Compound; System; Method; Remark; Result
wurtzite Al0.75Sc0.25N:O with 6.25% anion-site substitution and 2.08% of cation sites vacant for charge compensation; (0001) film, εxx = εyy = +3%, single SQS cell (Al35Sc12N45O3), lowest unconstrained switching pathway found, 48 f.u. switched; GGA-PBEsol; not checked against measurements; transition-state energy for polarization switching, relative to the initial polar state 46.9 meV per formula unit
Hf(NH)Cl2* on Hf/N-terminated HfN(100); -; rev-vdW-DF2; -; "net QTAIM charge on the adsorbate -0.81 e; change in work function due to adsorption of one adsorbate per 1.03 nm² 0.58 eV; highest harmonic wavenumber of the adsorbate 3443 1/cm"
a-Ga-Zn-O (cation ratio Ga:Zn = 1:2); "O atom (bonded to 1 Ga and 2 Zn; 3.09 Å from the defect) at an O vacancy (charge 0; the missing O was bonded to 1 Ga and 3 Zn; nearest metals Ga at 1.4 Å, Zn at 1.6 Å, Zn at 2.2 Å, Zn at 2.3 Å and Zn at 3.2 Å)"; r²SCAN; "such values missed their lab check; a learned potential made the glass"; "¹⁷O quadrupole coupling constant (C_Q) 4.92 MHz; quadrupole asymmetry parameter η 0.79"
initially bare α-MoO3(010), after adsorbing 0.8 HCl per nm²; 1.29 nm² cell; r2SCAN+rVV10; the slab may be too thin; number of severed backbonds in the slab cell 0